Computed values

crystal & functional & distance to the closest Ag atom at the transition state for the easiest surface hop [angstrom] & height above the topmost atom of the clean surface at the saddle point of the lowest-barrier hop [angstrom] & Bader charge at the transition state of the lowest-barrier hop [e] & abs(m$_s$) of the adatom from Hirshfeld partitioning, saddle point of the lowest-barrier hop [μB] \\
\hline
S/Ag(100) (single adatom) & r2SCAN+rVV10 & 2.36 & 1.76 & -0.63 & 0.00 \\